Crystal  Space group  System  Theory  Remark  Result
Cu4CoNiSn2  Amm2  -  PBE  -  calculated band gap Eg 0.00 eV
Ca4ZnO5  I4/m  -  HSE06@PBE  -  calculated min. direct gap 4.622 eV
TiNiAl2  Pmc2_1  (100) biaxial strain, ε = +2%  PBEsol  -  density of states within about 0.2 eV of the Fermi energy 0.802 states/eV per atom; strain energy per atom 6.715 meV atom⁻¹; ⟨σ∥⟩ (tension positive) 4.124 GPa
skutterudite IrP3  Im-3  -  r2SCAN  -  Hill shear modulus 127.6 GPa; Hill Young's modulus EH 310.8 GPa; elastic stiffness constant C11 358.0 GPa; elastic stiffness constant C12 96.15 GPa; elastic stiffness constant C44 125.4 GPa
MoP  P-6m2  at 3 GPa  PBEsol  -  density of states within about 0.2 eV of the Fermi energy 0.382 states/eV per atom; mean Fermi speed 6.330 10⁵ m/s; directionally averaged bare plasma frequency 5.602 eV; ab-plane unscreened plasma frequency 5.297 eV; bare c-axis plasma frequency ωp,c 6.167 eV; bulk resistivity × MFP, directional mean 10.90 10⁻¹⁶ Ω m²
TiAsCl  P3m1  (0001) biaxial strain, ε = -1%  PBE+D3(BJ)  -  atomic volume 20.1 Å^3/atom
TiMo2NiSi4  Pm  -2% axial strain in the [100] direction  SevenNet-0 (machine-learned potential)  doubtful: it relaxed to a cell whose proportions differ from the given one's by over 8%  strain energy per atom 2.029 meV atom⁻¹; tension-positive uniaxial stress -2.237 GPa
NiSi2  Fm-3m  -  LDA  -  elastic stiffness constant C44 79.01 GPa
SnSi2  I-4m2  (110) biaxial strain, ε = +1.6%  PBEsol  without LO-TO splitting  maximum zone-center phonon frequency (no LO-TO splitting) 429 cm^-1
Bi6Te5Se  P3m1  uniaxial [1-100] strain of +2%, laterally clamped  HSE06@PBE  doubtful: the gap is so narrow that the bands may be crossed or inverted  calculated min. direct gap 0.152 eV
ZrTi2N3  I4/mmm  -  PBEsol  -  lattice parameter a 3.078 Å; unit-cell edge length c 13.00 Å; theoretical density 6.173 g/cm³; average nearest-neighbor distance 2.085 Å; shortest bond length from Zr to its first coordination sphere 2.176 Å; longest center-to-vertex distance in the Zr coordination polyhedron 2.213 Å
Al4Te2SeS  P3m1  at a pressure of 4 GPa  PBE+D3(BJ)  -  lattice parameter a 3.770 Å; unit-cell edge length c 15.63 Å; theoretical density 4.092 g/cm³; average nearest-neighbor distance 2.475 Å; shortest bond length from Te to its first coordination sphere 2.585 Å; longest center-to-vertex distance in the Te coordination polyhedron 2.586 Å